Calculated properties

GGA-PBEsol gives Yb2NbAsO8 (I-4m2) a compression modulus of 149 GPa.